According to RPBE//r2SCAN+rVV10, the etch step (*O)3SiF + HF(g) → (*O)2SiF2 + *OH (HF breaking the Si-O back bond, with a neighbouring group of the surface as the proton's relay) on amorphous SiO2 surface with 1.4 free OH/nm² (1.45 nm² slab cell, reaction at the Si with starting bonds of 1.58 Å to F and 1.62, 1.64 and 1.66 Å to O, of which the 1.62 Å one is cleaved) (remark: not checked against measurements; one patch of a glass that a learned potential made; one site of one small amorphous model; the surface is metastable, as it has a lower form) has an adsorption energy E_ads before reaction (negative = exothermic) of -0.10 eV and a product energy relative to the separated reactants of -0.47 eV. According to RPBE//r2SCAN+rVV10, the reaction Si2H6(g) → SiH3* + SiH3* (dissociative adsorption) at two neighbouring rebonded atoms at a step's foot (bare Si and bare Si) on otherwise hydrogen-covered silicon (001)-(2×1) surface with SB steps in the rebonded configuration (slab model with a 4.73 nm² lateral cell) (remark: not checked against measurements) has an E_ads before reaction (negative = bound) of 0.21 eV and a reaction energy from separated reactants to product of -2.12 eV.